First-principles data

At the r2SCAN level, CuGaGe₂P₄ in I-4 shows a me* of 0.22 m_0. According to r2SCAN, dolomite-type CaSn(BO₃)₂ has a me* of 0.71 m_0. At the r2SCAN+rVV10 level, BaIn₂Br₄ in Pmmn shows a me* of 0.60 m_0. At the r2SCAN level, BaHgO₂ in R-3m shows a me* of 0.66 m_0. According to r2SCAN, GaAcO₃ in R-3c has a me* of 0.32 m_0. According to r2SCAN+rVV10, vacancy-ordered double perovskite K2PdCl6 in Fm-3m has a me* of 0.64 m_0. According to r2SCAN, Ba₂SnGeO₆ in Fm-3m has a me* of 0.16 m_0. At the r2SCAN level, Cs₂SrV₂O₇ in R-3m shows a me* of 4.52 m_0. At the r2SCAN+rVV10 level, BaSrPb in Pnma shows a me* of 0.19 m_0. At the r2SCAN level, RbTaO3 in Pm-3m shows a me* of 0.46 m_0. According to r2SCAN, TlPb2Ta3O10 in Pmm2 has a me* of 0.62 m_0. According to r2SCAN, TlTaF6 in R-3 has a me* of 7.81 m_0.